DFT results

## ScAg₃C (Pm3̄m)
DFT-PBE results
V/N: 16.7 Å³/atom

## NbW5 (Cmmm)
DFT-PBEsol results
lowest ω_opt(Γ) (< 0 if imaginary): 63.08 cm^-1

## DyNi₄P₂ (P4₂/mnm)
DFT-PBE results
heat of formation: -0.84 eV/atom

## BeGeAs₂ (R3m)
DFT-PBEsol results
heat of formation: -0.11 eV/atom

## In₄GaAl₂P₇ (R3m)
SCAN results
remark: doubtful: the cell isn't fully relaxed
V/N: 23.2 Å³/atom

## ordered Sn₀.₂₅Ge₀.₇₅Se₀.₇₅Te₀.₂₅ (Pm)
rev-vdW-DF2 results
directionally averaged hole effective mass (harmonic mean): 0.312 m_0

## wurtzite aluminum antimonide (P6₃mc), +2.25% biaxial strain in the (0001) plane
optB88-vdW results
effective mass of electrons: 0.14 m_0
experimental value: unstrained AlSb (zincblende, F-43m): electron mass 0.39 m_e (X minimum)

## Ga₂AlB₃Sb₆ (P3m1)
PBE+D3 results
calculated energy band gap: 0.00 eV

## WAsBr (P-6m2)
rev-vdW-DF2 results
calculated density: 9.450 g/cm³
average nearest-neighbour interatomic distance: 2.639 Å
cell parameter a: 3.149 Å
lattice parameter c: 13.86 Å
average of the 6 shortest interatomic distances from the W site: 2.639 Å

## Hf₂TiNiSi₄ (Pm)
PET-OMat-S (machine-learned potential) results
remark: without LO-TO splitting
top zone-centre optical mode: 443 cm^-1

## LuGa₂AlO₆ (R3)
MACE-MPA-0 (machine-learned potential) results
Voigt–Reuss–Hill shear modulus: 77.61 GPa
E_Hill: 204.2 GPa
single-crystal elastic constant C11: 319.0 GPa
single-crystal elastic constant C12: 157.3 GPa
single-crystal elastic constant C13: 110.2 GPa
single-crystal elastic constant C33: 276.9 GPa

## B-niobium(V) oxide (C2/c)
DFT (LDA) results
calculated energy band gap: 2.57 eV
experimental value: Nb2O5 (phase not stated): band gap 3.4 eV (approximate)

## TiC (titanium carbide) (Fm3̄m), on the lattice of HfC
DFT-PBE results
remark: without LO-TO splitting
top zone-centre optical mode: 294 cm^-1

## Ru₃RhCo₂Al₆ (Cm)
PET-OMat-S (machine-learned potential) results
V/N: 12.9 Å³/atom

## Ir2Cu3Al3 (P-6m2)
DFT-PBE results
heat of formation: -0.34 eV/atom

## NiHgF₃ (Pm3̄m)
MACE-MPA-0 (machine-learned potential) results
Voigt–Reuss–Hill shear modulus: 37.40 GPa
E_Hill: 100.4 GPa
single-crystal elastic constant C11: 159.9 GPa
single-crystal elastic constant C12: 79.61 GPa
single-crystal elastic constant C44: 35.69 GPa
polycrystalline Poisson's ratio ν (Hill average): 0.343